Calculated properties

## clean Ru(0001), reaction PhCOOH → C7H5O2* + H* (by C-H scission; PhCOOH = benzoic acid), supercell area of 1.01 nm²
RPBE//r2SCAN+rVV10 results
remark: not checked against measurements
reaction energy (from the separated reactants to the adsorbed products): -0.03 eV

## H interstitial defect in amorphous InGaZnO4, cooling rate = 3 K/ps, S8 (168-atom structural model)
r2SCAN + transition-state theory results
remark: a learned potential made the glass; the activation energy is too high, to judge by measurements
log10 of the defect's diffusivity in cm²/s (charge +1, at 100 °C): -19.1
log10 of the defect's diffusivity in cm²/s (charge +1, at 200 °C): -15.4
log10 of the defect's diffusivity in cm²/s (charge +1, at 300 °C): -13.0
log10 of the defect's diffusivity in cm²/s (charge +1, at 400 °C): -11.3

## initially clean Mo(100) after adsorption of 20.2 F atoms per nm², removal of one surface atom as MoF4(g), cell area 0.79 nm²
RPBE//r2SCAN+rVV10 results
remark: not checked against measurements; a rebuilt layer, which a real surface needn't reach; an upper bound; r2SCAN+rVV10's magnetism here may be an artefact
removal energy (at the easiest site found, with any ligands taken from the surface): 0.75 eV

## bond-breaking step CH3CHCH2* → CH2CHCH2* + H* on oxygen-precovered iridium (211), 3.7 O nm⁻², A = 1.09 nm²
harmonic transition-state theory on optB88-vdW//rev-vdW-DF2 results
remark: the same calculation in rev-vdW-DF2 missed its lab check on clean surfaces' barriers; the barrier may be too high, as the path starts above the reactants' lowest state; any barrier to entering the layer is left out
log10 of the reaction probability per collision from the gas (300 °C, if the layer doesn't block it): 0.0